{"formula": "low-density amorphous InGaZnO4 (5.24 g/cm³)", "case": "In atom (bonded to 4 O and 1 H; to 5 O without the defect; 2.09 Å from the defect) at an O vacancy holding one H (charge -1; as H on metal; the missing O was bonded to 1 In and 2 Zn; nearest metals In at 1.7 Å, Zn at 1.8 Å, Zn at 1.9 Å, Zn at 2.5 Å and Zn at 3.2 Å)", "xc": "LAK on r2SCAN geometries", "remark": "such values missed their lab check, which had only other elements; a learned potential made the glass; metals trap two of the electrons, and in HSE06 such forms are almost never as stable as charge +1", "¹¹⁵In NMR quadrupolar coupling parameter C_Q [MHz]": -223}